Calculated properties

the gas-phase abstraction SiH(CH3)3 + CF3 → SiH(CH2)(CH3)2 + CHF3 / PBE0-D3(BJ)//ωB97X-D3(BJ) / reaction enthalpy ΔHr (298 K): -14.0 kJ/mol
β-Si3N4 (0001) with surface densities of 6.0 nm⁻² for NH2 and 6.0 nm⁻² for NH, Ta atom (in Cl4Ta; bonded to 4 Cl, and to N of the surface) of the adsorbed product of the step N-H* + TaCl5 → N-TaCl4* + HCl, adsorption density 0.67 nm⁻² / r2SCAN ΔSCF on r2SCAN+rVV10 geometries (remark: not checked against measurements; the product may have lower forms; less sure for a transition metal in a compound) / Ta 4f7/2 binding energy shift relative to Ta bonded to 5 Cl in gas-phase TaCl5: -4.48 eV / initial-state component of the Ta 4f7/2 binding energy shift with respect to Ta coordinated by 5 Cl atoms in gaseous TaCl5: -3.42 eV / final-state component ΔE_final of the Ta 4f7/2 shift from Ta bonded to 5 Cl in TaCl5 gas: -1.06 eV